First-principles data

[r²SCAN+rVV10] bare TiN(100), (1-ethyl-1,4-cyclohexadiene)(ethylbenzene)ruthenium adsorbed on a full inhibitor layer of acetic acid (bound by AcOH → C2H3O2* + ½ H2; 5.6 per nm²), less one molecule per cell,, 1.78 nm² cell: shortest distance from the molecule's H to the surface's Ti = 3.02 Å, z(Ru, precursor) − z(top heavy atom, undisturbed layer) = 1.7 Å, net Bader charge on the adsorbed molecule = 0.01 e